Calculated properties

## aqueous Si–N cleavage of the Si(OH)3-NHSi(OH)3 cluster model of SiN_x with water as the reactant and H3PO4 as the promoter, 3 further explicit waters, etchant at 1 mol/L, associative path
r2SCAN-D4/SMD//B3LYP-D4 results
remark: this method missed its lab check; ωB97M-V's Si-N barriers are far below those from measured etch rates
effective activation Gibbs energy at 25 °C (maximum rise above the lowest preceding minimum, reactants included): 35.9 kJ/mol
base-10 logarithm of the per-bond Eyring rate in s⁻¹ at 25 °C and an etchant concentration of 1 mol L⁻¹: 6.5

## amorphous InGaZnO4 (cooled at 3 K/ps), In atom (neighbours O at 2.05, 2.09, 2.16, 2.30, 2.36 and 2.42 Å; nearest metal Zn at 3.00 Å), defect-free, quenched sample 3
LAK ΔSCF on r2SCAN geometries results
remark: not checked against measurements; a learned potential made the glass
In 3d core-level binding energy shift relative to the In average in the defect-free film: -0.04 eV

## hafnon (hafnium silicate), Mo_Si
r²SCAN results
remark: the spin is unsure
unpaired-electron count n_unp at a net charge of +2: 0.0
unpaired-electron count n_unp at a net charge of +1: 1
unpaired-electron count n_unp at a net charge of 0: 2
unpaired-electron count n_unp at a net charge of -1: 3
unpaired-electron count n_unp at a net charge of -3: 3
unpaired-electron count n_unp at a net charge of -4: 2

## 4H-SiC [P63mc], Y on C's site, 4H polytype, quasi-cubic (k) C site, charge +3, Y relaxed off the site, like an interstitial beside a vacancy, no free-carrier scattering, 1e20 defects/cm³
r2SCAN + T-matrix and Boltzmann transport results
remark: this method missed its lab check on dopants that give free carriers
mean phonon-defect scattering rate at 2 THz (mass perturbation only): 0.64 ns⁻¹
mean phonon-defect scattering rate at 3 THz (mass perturbation only): 4.4 ns⁻¹
mean phonon-defect scattering rate at 4 THz (mass perturbation only): 24 ns⁻¹
mean phonon-defect scattering rate at 6 THz (mass perturbation only): 340 ns⁻¹
mean phonon-defect scattering rate at 8 THz (mass perturbation only): 100 ns⁻¹
mean phonon-defect scattering rate at 12 THz (mass perturbation only): 70 ns⁻¹

## RuAl [Pm-3m], free-standing 0.78 nm thick (111) film, 9 atomic layers, both faces Al-terminated
PBEsol + non-self-consistent spin-orbit coupling on rescaled r2SCAN geometries results
N(E_F): 0.554 states/(eV atom)

## β-Si3N4(0001) with 6.0 NH2 and 6.0 NH per nm², surface N atom (bonded to 2 H, and to Mo of the adsorbate; donating 2 H bonds to N; 1.0 Å above the adsorbate-free surface's top heavy atom) beside reacted MoF6 (split into F5H2MoN (with NH2 from the slab, with no bond to the surface) and F (on Si)), coverage 0.67 per nm²
r2SCAN ΔSCF on r2SCAN+rVV10 geometries results
remark: its lab check passed, but had no case like this; other products may be lower; less sure, as electrons probably drifted into a level that the hole pulls down
N 1s binding energy (referenced to the vacuum level of the adsorbate-free surface, calibrated to one measured line): 402.08 eV
N 1s core-level shift with respect to the substrate line: 1.66 eV
final-state component of the N 1s CLS (referenced to the substrate line): -0.17 eV

## amorphous indium-gallium oxide (2:1 In:Ga), O atom (bonded to 2 In and 2 Ga; 3.76 Å from the defect) at interstitial H (charge -1; as H on metal; nearest metals In at 1.8 Å, In at 2.2 Å, Ga at 2.3 Å, In at 2.6 Å and Ga at 3.5 Å)
r²SCAN results
remark: such values missed their lab check; a learned potential made the glass; usually not the lowest form at this charge; the sign means little, as η is near 1
¹⁷O quadrupole coupling constant (C_Q): 3.24 MHz
asymmetry parameter η of the electric field gradient tensor: 0.90

## adlayer of CHC on the Si-terminated (111) surface of NiSi2, 1.15 nm² cell
RPBE//rev-vdW-DF2 results
remark: not checked against measurements
average formation energy per adsorbate at a coverage of 0.9 nm⁻², relative to gas-phase CH4 and H2: 4.26 eV